According to HSE, a (11-20)-oriented surface of Hf$_{2}$CSb (space group P6$_{3}$/mmc) (film thickness 8.4 Å) (remark: doubtful: it includes the strain energy of another functional's geometry) has a surface energy per unit area of 1.82 J/m².